First-principles data

CHGNet 0.3.0 (machine-learned potential) predicts that a (11-20) slab of ordered Zr0.5Ti0.5N (R-3m, #166) (t_film = 6.2 Å) has a surface energy of 1.26 J/m2.
PBEsol gives the (001) surface of YNbO4 (P2/c) (10.5 Å film) a surface energy of 1.02 J/m2.